DFT results

a hexagonal palladium silicide (0001)/rhombohedral antimony telluride (0001) stack was studied in r²SCAN+rVV10, where its shortest film–substrate distance equals 2.69 Å and its interfacial dipole energy equals 0.29 eV.